Calculated properties

compound, system, functional, remark, result
"Si–Si bond-breaking reaction of NH4⁺/F⁻ with SiH2F-SiH3, a cluster model for silicon, in water", "associative mechanism, 3 additional explicit waters, preformed etchant complex at 1 mol/L", LC-ωPBE-D3(BJ)/SMD//B3LYP-D4, this method missed its lab check; the change with temperature is unreliable, "log10 k (Eyring, per bond, k in s⁻¹, 80 °C, 1 M preassociated etchant) -0.3"
the aqueous cleavage of the Si-O bond of Si(OSiH3)2F-OSiH3 (a cluster model of SiO2) by F⁻, "3 further explicit waters, etchant at 1 mol/L, associative path", r2SCAN-D4/SMD//B3LYP-D4, "this method missed its lab check; rough, as its top isn't a saddle", "log₁₀(k_TST/s⁻¹) per bond (25 °C, [etchant] = 1 M) 1.5"
reaction of HCl with Sc(OH)2(H2O)–NHSc(OH)2(H2O) (model compound for ScN) that cleaves the Sc–N linkage in aqueous solution, "3 extra explicit H2O, [preassociated etchant] = 1 M, via initial coordination of the entering group to the metal", ωB97M-V/SMD//B3LYP-D4, "this method missed its lab check; the change with temperature is unreliable; the metal has fewer neighbors than in many solids, so may react far more easily than its film; the metal may hold too few waters; ωB97M-V's barriers on metals are below measured ones; forms with a further bridge, which can be much lower, were left out", "log10 k (Eyring, per bond, k in s⁻¹, 80 °C, 1 M preassociated etchant) 2.3"
the aqueous cleavage of the Hf-O bond of Hf(OSiH3)2(OH)-OSiH3 (a cluster model of a silicate of Hf) by H3PO4, "3 further explicit waters, etchant at 1 mol/L, a path on which the metal first binds the new group", PBE0-D3(BJ)/SMD//B3LYP-D4, "this method missed its lab check; the change with temperature is unreliable; the metal has fewer neighbors than in many solids, so may react far more easily than its film; the metal may hold too few waters; ωB97M-V's barriers on metals are below measured ones; forms with a further bridge, which can be much lower, were left out", "log₁₀(k_TST/s⁻¹) per bond (80 °C, [etchant] = 1 M) 3.7; log₁₀(k_TST/s⁻¹) per bond (160 °C, [etchant] = 1 M) 5.3"